DFT results

bare, unpassivated (101) surface of the anatase polymorph of TiO$_{2}$, surface Ti atom (bonded to 5 O, and to I of the adsorbate; 0.6 Å below the adsorbate-free surface's top heavy atom) beside reacted SiH2I2 (split into H2ISi (on O and Ti) and I (on Ti)), at a coverage of 0.86/nm²; PBEsol ΔSCF on r2SCAN+rVV10 geometries (remark: its lab check passed, but had no case like this; other products may be lower; less sure for a transition metal in a compound); Ti 2p3/2 chemical shift referenced to the substrate's own Ti 2p3/2 line -0.20 eV
clean (100) surface of TiN, surface Ti atom (bonded to 5 N, and to N of the adsorbate; 0.2 Å above the adsorbate-free surface's top heavy atom) beside the adsorbed product of the step Zr(NEtMe)4 → Zr(NEtMe)3* + NEtMe*, at a coverage of 0.86/nm²; PBEsol ΔSCF on r2SCAN+rVV10 geometries (remark: its lab check passed, but had no case like this; the product may have lower forms); Ti 2p3/2 chemical shift referenced to the substrate's own Ti 2p3/2 line 0.41 eV